{"formula": "Ni₂CoTi₃(PO₄)₆", "sg": "R3, No. 146", "xc": "r²SCAN+U", "remark": "the magnetic order is undecided", "max. atomic moment [μB]": 2.60, "saturation magnetisation μ_0M_s [T]": 0.03, "energy by which FM order is favored over the best competing order [meV per magnetic atom]": -1}
{"formula": "LiAsF₆", "sg": "R3̄, No. 148", "xc": "r²SCAN+rVV10", "mass density [g/cm^3]": 3.70, "formation energy with respect to competing phases [meV/atom]": -141, "energy of cohesion [eV/atom]": 3.88}
{"formula": "NaGdI4", "sg": "P2/c", "xc": "hybrid DFT (HSE06)", "theoretical E_g (direct) [eV]": 3.96}
{"formula": "MoSi2-type Au₂Al(001) slab", "xc": "DFT (r2SCAN)", "surface energy per unit area [J m⁻²]": 1.22}